First-principles data

Ba3AlO4F (I4/mcm) / SevenNet-l3i5 (machine-learned potential) / average volume per atom 17 A^3/atom